Calculated properties

zinc blende Si₀.₅Ge₀.₅ in F4̄3m, Mn interstitial, alloy with ordered site occupancy, spin-only moment 5 μ_B at charge state +2, 4 μ_B at charge state +1 by HISS => offset ΔQ of the potential energy curve minima for charge states +2 and +1 1.35 amu^½ Å, largest shift in atomic position between the relaxed +2 and +1 charge states 0.08 Å
a-InGaZnO (In:Ga:Zn = 1:3:2), H atom (neighbours In at 1.80 Å (which has 4 O), Zn at 1.98 Å (5 O); nearest O at 2.50 and 2.56 Å) at interstitial H (charge -1; as H on metal; nearest metals In at 1.8 Å, Zn at 2.0 Å, In at 2.8 Å, Ga at 2.9 Å and Zn at 3.2 Å) by r²SCAN (remark: such values missed their lab check, which had only other elements; a learned potential made the glass; usually not the lowest form at this charge) => ²H C_Q 0.045 MHz, electric field gradient asymmetry parameter 0.46
bare Mo(110) slab, Cl atom (bonded to 3 Mo of the surface) of the adsorbed product of the step BCl3 → BCl2* + Cl*, adsorbate coverage of 0.89 per nm² by RPBE ΔSCF on r2SCAN+rVV10 geometries (remark: not checked against measurements; the product may have lower forms) => BE(Cl 2p3/2) + Φ(adsorbate-free surface) − BE(Cl 2p3/2, Cl bonded to B in BCl₃ gas) -2.90 eV
unsupported 8-cation-layer (101) slab cleaved from ferroelectric o-ZrO₂ (Pca21), polar direction c, 37 Å² surface cell with 1 H⁺ attached to the negative face and 1 F⁻ to the positive face by one-shot HSE06 on r2SCAN+rVV10 orbitals and geometries (remark: not checked against measurements; sensitive to the arrangement of H; the k-mesh can miss a band edge) => ionization potential E_vac − E_VBM at the positively polarized surface 7.55 eV, ionisation energy at the polarisation's negative face 6.89 eV, depth of the conduction band minimum below the vacuum level of the positive polar face 2.25 eV, E_vac − E_CBM at the negative polar face 1.59 eV, theoretical energy gap (counting any surface states) 5.30 eV
gaseous Sn(SH)2⁺, doublet, cation of: bis(sulfanyl)tin by ωB97X-D3(BJ) => ZPVE 0.504 eV, lowest vibrational frequency in the harmonic approximation 93 1/cm, highest ν_harm 2725 1/cm
non-crystalline In-Zn oxide of metal composition In:Zn = 2:1, In atom (bonded to 6 O; 2.26 Å from the defect) at an O vacancy holding one H (charge +1; as H on metal; the missing O was bonded to 3 In and 1 Zn; nearest metals Zn at 2.2 Å, In at 2.2 Å, In at 2.3 Å, In at 2.3 Å and Zn at 3.4 Å) by r²SCAN (remark: such values missed their lab check, which had only other elements; a learned potential made the glass) => QCC C_Q for In-115 259 MHz, electric field gradient asymmetry parameter 0.76
SiHF₂* -> SiHF* + F* on IrSi(011) with Si termination, in the b < a < c setting by optB88-vdW//rev-vdW-DF2 (remark: the same calculation in rev-vdW-DF2 missed its lab check; the saddle has no imaginary mode on a rigid slab; the barrier may be far too high, as the path may not begin at the reactant's lowest pose) => transition-state energy relative to the adsorbed reactant 0.31 eV
Σ7 (321)[-111] symmetric tilt grain boundary in bcc V by PBEsol + Landauer transport (remark: the same calculation in r2SCAN missed its lab check) => areal resistance 0.563 fΩ m², average reflection probability R 54.9 %, area-normalised Landauer conductance, G/A 0.9748 ×10¹⁵ S/m²
gaseous bis(cyclopentadienyl)dimethylzirconium (ZrCp2Me2), C atom (bonded to H, 2 C and Zr; one of 10 alike), free gas-phase molecule by PBEsol ΔSCF on r2SCAN+rVV10 geometries (remark: its lab check passed, but lacked some of these elements) => C 1s core ionization energy (vacuum-level reference, calibrated using one measured peak) 290.19 eV, XPS chemical shift of C 1s vs. C bonded to 4 H in CH₄(g) -0.65 eV
hydroxylated monoclinic HfO2(-111), with 2.3 terminal OH and 2.3 bridging OH per nm², band of the Hf-O stretch of OH bonded to Hf (mixed with the motion of the slab's own bonds; torsion of OH bonded to Hf; one mode per cell) at the reacting site before the step O-H* + HfCl4 → O-HfCl3* + HCl, 1.3 nm² cell by rev-vdW-DF2 (remark: such values missed their lab check in r2SCAN+rVV10; less sure, as it couples to atoms that were held) => ν̃_harm 527 1/cm
Ba-doped polar orthorhombic ZrO₂ (Pca2₁) with Ba on 3.12% of cation sites and charge-compensating vacancies on 1.56% of O sites, (111) epitaxial film, biaxial strain of +1%, alloy modelled by one Zr₃₁BaO₆₃ SQS, spatially uniform switching where the spacer layers turn polar and the polar layers turn into spacers by LDA (remark: the same calculation in r2SCAN+rVV10 missed its lab check; real films switch at far lower fields) => forward intrinsic coercive field (maximum-slope estimate from the switching path) 8.3 MV/cm, intrinsic coercive field from the maximum slope of the switching path, backward 7.3 MV/cm
Si, substitutional W atom, charge 0, spin 1, about Td symmetry, nucleus: Si with 4 Si at 2.36 Å, 3.88 Å from the atom with the most spin, mean of 12 alike by DD-PBE0 on HSE06 geometries (remark: the isotropic part lacks core polarization) => Si-29 contact hyperfine constant -18.8 MHz, A_dip(²⁹Si) (A∥ = A_iso + 2A_dip) -1.17 MHz
amorphous SiCN:H with a hydrogen content of 39 at.% (simulation cell Si₃₆N₂₂C₂₈H₅₄), reaction Si-C + H2O → Si-OH + H-C of one molecule with one Si-C bond, one typical site, d(Si–C) = 1.85 Å, ∠Si–C–X = 106°, 110° and 116° to this bond, attacked Si coordination 1 H + 1 N + 2 C, leaving C coordination 1 H + 3 Si by PBE0-D3(BJ) on r2SCAN+rVV10 geometries (remark: barely checked against measurements; the glass is a bond-switching model; probably about 0.2 eV too low, to judge by coupled cluster on molecules) => energy of the activated complex relative to the free gas and the bare glass 2.45 eV, activation energy relative to the molecule's lowest-energy state next to the bond 3.09 eV
a-InGaZnO (In:Ga:Zn = 2:1:1), In atom (with a share of the trapped electrons; neighbours O at 2.13, 2.16, 2.17 and 2.39 Å; nearest metal Zn at 2.88 Å; 1.91 Å from the defect) at an O vacancy (charge 0; the missing O was bonded to 2 In and 2 Zn; nearest metals Zn at 1.6 Å, In at 1.9 Å, In at 2.2 Å, Zn at 2.4 Å and In at 3.5 Å) by r2SCAN ΔSCF (remark: not checked against measurements; a learned potential made the glass) => core-electron binding energy shift ΔCEBE of In 3d from the In mean in the defect-free film 0.06 eV
hexagonal VSi₂ in P6₂22, free-standing wire, 0.79 nm across and running along [21̄1̄0],, 18-atom V₆Si₁₂ repeat unit by RPBE on rescaled r2SCAN geometries (remark: not checked against measurements; partly reconstructed from the ideal cut) => energy per atom relative to the bulk crystal at 0 K 0.768 eV/atom, excess energy normalized by the nominal surface area at 0 K 1.91 J m-2
the reaction Co(NO)* → Co* + NO* on Al/Co-terminated CoAl(110) by harmonic transition-state theory on RPBE//rev-vdW-DF2 (remark: the saddle has no imaginary mode on a rigid slab; may include the slab's own magnetism; an earlier saddle may be higher) => log10(k_1/s⁻¹), forward step, T = 200 °C 6.3, log10(k_1/s⁻¹), forward step, T = 300 °C 7.3, log10(k_1/s⁻¹), forward step, T = 400 °C 8.0
hcp Ru(0001) / C40 TaSi2(0001) junction, ordered bottom → top, 3:1 lateral supercell, strained ≤1%, close-packed directions in parallel by r²SCAN (remark: an idealized interface) => lower ruthenium net Bader charge per unit area -4.6 e/nm², net Bader charge per area σ_Bader of the upper TaSi₂ 4.6 e/nm²
InGaZnO₄ with an amorphous structure, Zn atom (bonded to 4 O; 3.24 Å from the defect) at an O vacancy holding one H (charge -1; as H on metal; the missing O was bonded to 3 In and 1 Ga; nearest metals Ga at 1.5 Å, Zn at 1.9 Å, Ga at 2.2 Å, Zn at 3.2 Å and Ga at 3.3 Å) by r²SCAN (remark: not checked against measurements; a learned potential made the glass; metals trap two of the electrons, and in HSE06 such forms are almost never as stable as charge +1; without the cell's charged background, about 0.2 eV higher per unit of positive charge; with the core hole its sign may differ) => ΔE_B(Zn 1s, initial state) with respect to the pristine-film Zn average 0.59 eV, ΔE_B(Zn 1s, initial state) with respect to the same site in the defect-free cell -0.15 eV
bare Ru(0001), HCOOH adsorbed, 1.01 nm² cell by transition-state theory on rev-vdW-DF2//r2SCAN+rVV10 (remark: this method missed its lab check on desorption) => Arrhenius parameter E_a of molecular desorption at 250 °C 0.76 eV, log10(k_des/s⁻¹) for molecular desorption at 150 °C 7.6, log10(k_des/s⁻¹) for molecular desorption at 250 °C 9.3, log10(k_des/s⁻¹) for molecular desorption at 350 °C 10.5, log10(k_des/s⁻¹) for molecular desorption at 450 °C 11.3
cubic Ir in Fm3̄m, free-standing (111) slab, 1.11 nm thick,, 5-atomic-layer slab, ordered O adsorption on the top side at a coverage of 7.8 × 10¹⁴ atoms/cm² by RPBE on rescaled r2SCAN geometries => DOS(E_F) normalised by the number of atoms in the conductor 1.21 states/(eV atom)
bare TiN(100) versus amorphous Si3N4 with 4.3 NH2 and 4.3 NH per nm², initial uptake of RuO4 after the inhibitor pyridine (100 Pa; a full layer wherever it stays), precursor at 10 Pa by transition-state theory on r2SCAN+rVV10 (no better than guessing on published processes) (remark: this method missed its lab check on sticking probabilities; first steps on ideal surfaces, not a film's selectivity; one patch of a glass that a learned potential made; the limits are for a further step that takes 1 s or no time; the slab has a lower form; this approach missed its lab check on selectivity; uptake on TiN(100) may be too high) => lower bound on log₁₀(r_TiN(100)/r_Si₃N₄) at 150 °C 7.5, lower bound on log₁₀(r_TiN(100)/r_Si₃N₄) at 250 °C 6.9, lower bound on log₁₀(r_TiN(100)/r_Si₃N₄) at 350 °C 6.4, upper limit of lg(R_TiN(100)/R_Si₃N₄) at T = 150 °C 10.4, upper limit of lg(R_TiN(100)/R_Si₃N₄) at T = 250 °C 9.2, upper limit of lg(R_TiN(100)/R_Si₃N₄) at T = 350 °C 8.4
gaseous SiMe2(OSiMe3)2, name: octamethyltrisiloxane by binary-encounter-Bethe (BEB) theory on Hartree-Fock orbitals with an ωB97M-V threshold (remark: not checked against measurements) => ionization rate constant K_iz for Maxwellian electrons at T_e = 2 eV 4.3e-16 m³/s, ionization rate constant K_iz for Maxwellian electrons at T_e = 3 eV 4.4e-15 m³/s, ionization rate constant K_iz for Maxwellian electrons at T_e = 5 eV 3.5e-14 m³/s, ionization rate constant K_iz for Maxwellian electrons at T_e = 10 eV 2.1e-13 m³/s
wurtzite GaN in P63mc, F on N's site next to interstitial F, in its lowest form at each charge by DD-r2SCAN (remark: not checked against measurements) => defect relaxation volume in charge state +1 at E_F = E_VBM 12.6 Å³, relaxation volume in charge state +1 with the Fermi level at the conduction band minimum 18.7 Å³, biaxial strain coefficient of the formation energy ((001) plane, tensile strain positive) in charge state +1, Fermi energy at the valence-band maximum -303 meV/%, lowest slope of formation energy vs. tensile strain among defect orientations, uniaxial stress along [100], charge +1, Fermi level at the valence band maximum -140 meV/%, max. dE_f/dε over orientations (uniaxial stress ∥ [100], tensile ε > 0, q = +1, E_F = E_VBM) -79 meV/%
Sc + Os system (two neutral atoms in free space), lowest electronic state found, relative to the separated-atom limit by scalar-relativistic CCSD(T) (remark: not checked against measurements; lacks spin-orbit coupling, which matters here) => V(r = 1 Å) 130.8 eV, V(r = 1.1 Å) 77.94 eV, V(r = 1.2 Å) 45.56 eV, V(r = 1.3 Å) 25.38 eV, V(r = 1.4 Å) 12.94 eV, V(r = 1.5 Å) 5.504 eV